Computed values

ScHfSb [P4/nmm]; Meep, on r²SCAN; wire-grid extinction ratio at 248 nm: 31.7 dB; wire-grid transmittance at 248 nm: 45 %
MgSb [P4/nmm]; Meep, on r²SCAN; wire-grid extinction ratio at 248 nm: 23.8 dB; wire-grid transmittance at 248 nm: 52 %